{"formula": "amorphous InGaZnO4 (cooled at 270 K/ps)", "case": "Zn atom (bonded to 4 O; 3.25 Å from the defect) at an O vacancy (charge +2; the missing O was bonded to 3 In and 1 Zn; nearest metals In at 1.8 Å, Zn at 2.2 Å, In at 2.4 Å, In at 2.6 Å and Zn at 3.3 Å)", "xc": "r²SCAN", "remark": "not checked against measurements; a learned potential made the glass; includes a lasting rearrangement of the glass; without the cell's charged background, about 0.2 eV higher per unit of positive charge; with the core hole its sign may differ", "Zn 1s XPS binding energy shift (initial-state approximation) referenced to the mean of all Zn sites in the defect-free film [eV]": 0.14, "Zn 1s binding energy shift without final-state effects, relative to the same atom in the absence of the defect [eV]": 0.41}